| Compound | Symmetry | Case | Theory | Result |
|---|---|---|---|---|
| NiMoF6 | R-3, No. 148 | - | r2SCAN | length of lattice vector a 5.006 Å; unit-cell edge length c 13.92 Å |
| Ru2B3 | P63/mmc, No. 194 | chromium replacing ruthenium, 1 out of 16 | r2SCAN | length of lattice vector a 2.893 Å; unit-cell edge length c 12.79 Å; average of the 7 shortest interatomic distances from the doping site 2.135 Å; volumetric strain based on volume per atom -0.877 % |
| Au | Fm-3m, No. 225 | silver at a substitutional site, 6.25% Ag substitution | r2SCAN | length of lattice vector a 4.123 Å; average of the 12 shortest interatomic distances from the doping site 2.909 Å; volumetric strain based on volume per atom -0.048 % |
| ZrSn2SSe5 | Cm, No. 8 | - | r2SCAN+D3(BJ) | length of lattice vector a 13.97 Å; unit-cell parameter b 3.793 Å; unit-cell edge length c 9.122 Å; β (conventional cell) 105.7 ° |
| Ni2AuIn | P4/mmm, No. 123 | - | r2SCAN | length of lattice vector a 3.999 Å; unit-cell edge length c 3.593 Å |
| Cs2LiBiCl6 | Fm-3m, No. 225 | arsenic replacing bismuth, 1 out of 4 | r2SCAN | length of lattice vector a 10.54 Å; average of the 6 shortest interatomic distances from the doping site 2.522 Å; volumetric strain based on volume per atom -1.286 % |
| InAl4P2As3 | I-4m2, No. 119 | zinc replacing indium, 1 out of 5 | r2SCAN | length of lattice vector a 3.986 Å; unit-cell edge length c 28.54 Å; average of the 4 shortest interatomic distances from the doping site 2.447 Å; volumetric strain based on volume per atom -0.967 % |
| double perovskite Ba2MgTeO6 | - | rubidium replacing barium, 1 out of 8 | r2SCAN | length of lattice vector a 8.144 Å; average of the 12 shortest interatomic distances from the doping site 2.929 Å; volumetric strain based on volume per atom 0.233 % |
| Ge7C | Imm2, No. 44 | - | r2SCAN | length of lattice vector a 3.821 Å; unit-cell parameter b 25.05 Å; unit-cell edge length c 6.616 Å |
| VTaC2 | C2/m, No. 12 | - | r2SCAN | length of lattice vector a 13.35 Å; unit-cell parameter b 3.062 Å; unit-cell edge length c 6.101 Å; density ρ 10.51 g cm⁻³; nearest-neighbor distance averaged over all atoms 2.116 Å; β (conventional cell) 103.4 ° |
| trirutile NiTa2O6 | - | aluminum replacing nickel, 1 out of 4 | r2SCAN | length of lattice vector a 4.703 Å; unit-cell edge length c 9.070 Å; average of the 6 shortest interatomic distances from the doping site 1.957 Å; volumetric strain based on volume per atom -1.217 % |
| Ba2Pd4InSn3 | P-4m2, No. 115 | - | r2SCAN | length of lattice vector a 4.781 Å; unit-cell edge length c 10.73 Å |
| Sc4FeTe | C2/c, No. 15 | - | r2SCAN | length of lattice vector a 8.405 Å; unit-cell parameter b 12.32 Å; unit-cell edge length c 5.712 Å; density ρ 4.534 g cm⁻³; nearest-neighbor distance averaged over all atoms 2.654 Å; β (conventional cell) 115.9 ° |
| AgVO3 | P1 | Zn substituting for Ag (site 2 of 4), 1 in 8 | r2SCAN | length of lattice vector a 3.537 Å; unit-cell parameter b 7.989 Å; unit-cell edge length c 9.158 Å; average of the 5 shortest interatomic distances from the doping site 2.076 Å; volumetric strain based on volume per atom -1.570 % |
| NbRhNi8Al2 | P4/mmm, No. 123 | iron replacing rhodium, 1 out of 4 | r2SCAN | length of lattice vector a 3.615 Å; unit-cell edge length c 10.63 Å; average of the 12 shortest interatomic distances from the doping site 2.575 Å; volumetric strain based on volume per atom -0.286 % |
| L21 TiCo2Al | - | zirconium replacing titanium, 1 out of 8 | PBEsol | length of lattice vector a 5.793 Å; average of the 8 shortest interatomic distances from the doping site 2.565 Å; volumetric strain based on volume per atom 1.631 % |